Computed values

r2SCAN+rVV10//rev-vdW-DF2 predicts that the elementary step cyclo[C(CH2CH2)CHCHCHCH]* + O* -> cyclo[C(CHCH2)CHCHCHCH]* + OH* on the Ru(10-11) surface (remark: not checked against measurements) has a surface reaction energy ΔE, each adsorbate in its own cell of -0.22 eV. RPBE//rev-vdW-DF2 predicts that SiBr2(CH3)2(a) → SiBr2CH3(a) + CH3(a) on the molybdenum (110) surface (remark: not checked against measurements) has a surface reaction energy ΔE, each adsorbate in its own cell of 0.34 eV.